Calculated properties

* BaSr(CN2)2 (P4/nbm): r2SCAN meta-GGA formation enthalpy -0.94 eV per atom
* ZnHfSi (I4/mmm): DFT-LDA formation enthalpy -0.54 eV per atom
* SbSiTe₃ (R3̄): HSE06+D3 formation enthalpy -0.12 eV per atom
* IrSbTe (Pmn2₁): r2SCAN+rVV10 formation enthalpy -0.47 eV per atom
* ErCsS₂ (R3̄m): r2SCAN meta-GGA formation enthalpy -2.14 eV per atom
* In₂CaP₂ (P6̄m2): HSE06+D3 formation enthalpy -0.66 eV per atom
* MoTa₂O₈ (Cmcm): r2SCAN+rVV10 formation enthalpy -2.65 eV per atom
* Y₃O₄F (C2/m): r2SCAN meta-GGA formation enthalpy -3.95 eV per atom
* GaPdTe₄ (P2/m): r2SCAN+rVV10 formation enthalpy -0.27 eV per atom
* Sc3Ir4Hg2 (I4/mmm): r2SCAN meta-GGA formation enthalpy -0.61 eV per atom
* MnC₄O₅N (C2/c): r2SCAN+rVV10 formation enthalpy -0.63 eV per atom
* Ti₂Cr₂O₇ (Pc): r2SCAN+U formation enthalpy -2.87 eV per atom
* CuCa₇Sr₈O₁₆ (P1): r2SCAN meta-GGA formation enthalpy -2.86 eV per atom
* Ca₃CsO (P4mm): GGA-PBEsol formation enthalpy -1.13 eV per atom
* AlCuLu₂ (P4/mmm): r2SCAN meta-GGA formation enthalpy -0.34 eV per atom
* SnLa₂BaOSe (P4/nmm): r2SCAN+rVV10 formation enthalpy -2.21 eV per atom